First-principles data

crystal; symmetry; system; theory; calculated band-gap energy [eV]; observed
orthorhombic zirconium disilicide (ZrSi2); Fddd; (001) plane strained biaxially by +3%, remaining dimensions unchanged; PBEsol; 0.00; unstrained ZrSi2 (Cmcm): band gap = 0 eV (metallic, no gap)
orthorhombic Li7Ge2; Cmmm; -; PBE; 0.00; -